Computed values

Si₂N₂O glass, calcium interstitial by DFT-HSE06 (remark: this method failed its lab check in oxides; a learned potential made the glass; the carrier often lies away from the defect) → σ[ε(+1/0)] over sites, level referenced to the VBM 0.43 eV